Simulation summary

formula  case  theory  remark  total energy relative to the wurtzite structure [meV per formula unit]
Zn/Si co-doped rocksalt Al0.67Sc0.33N with 4.17% Zn and 4.17% Si on the cation sites  unstressed, disorder represented by a single Al28Sc16Si2Zn2N48 quasirandom cell  HSE06 on r2SCAN+rVV10 geometries  the same calculation in r2SCAN+rVV10 missed its lab check  150.9